Computed values

## CsTaSBr4 in C2, (100) surface, 16.9 Å film
SCAN+rVV10 results
remark: doubtful: it includes the strain energy of another functional's geometry
surface energy: 0.1 J/m²

## Sc2Pt2Ga in Immm, (100) surface, 4.2 Å film
r2SCAN results
surface energy: 1.6 J/m²